| crystal | space group | theory | atomic volume [Å³ per atom] |
|---|---|---|---|
| MgPb4SSe4 | #87 | PET-MAD-S 1.6 (machine-learned potential) | 27 |